First-principles data

crystal; case; theory; remark; greatest force pulling the F back [eV/Å]; rise of the F at the greatest force [Å]; angle of its flight from the normal (as the F comes clear) [degrees]; kinetic energy of its lateral motion (as the F comes clear) [eV]; kinetic energy of the slab (as the F comes clear) [eV]; largest displacement in the slab (as the F comes clear) [Å]
initially bare cubic TaN(100), then modified (added F: 5.2 per nm²); recoil ejection of F from the surface, 6.21 eV primary knock-on atom F in the topmost position, 1 F–Ta bond to the slab, directed along the normal toward vacuum, 0.77 nm² cell, 0 K, one simulation; r2SCAN molecular dynamics; the fragment may still share charge with the slab where its flight was stopped; 3.59; 0.53; 4; 0.00; 0.08; 0.21
clean Mo(100) + 10.1 F/nm²; recoil ejection of F from the surface, individual trajectory of fluorine recoiling perpendicularly outward from the very top of the slab, initial kinetic energy 5.968 eV, 2 F–Mo bonds to the surface, 0 K, 0.79 nm² cell; r2SCAN molecular dynamics; -; 3.09; 0.63; 0; 0.00; 0.09; 0.08
initially bare MgO(100), then modified (O replaced by 2 F: 0.7 per nm²); recoil ejection of F from the surface, kick along the outward normal to the F atom, which has 2 F-Mg bonds to the surface and is outermost, 1.41 nm² cell at 0 K, one trajectory after a recoil of 7.186 eV; r2SCAN molecular dynamics; -; 2.18; 0.90; 1; 0.00; 0.48; 0.35